L10 TiGa, (001) plane strained biaxially by -1.2%; PET-MAD-S 1.6 (machine-learned potential) (remark: without LO-TO splitting); highest Γ-point phonon frequency: 271 cm-1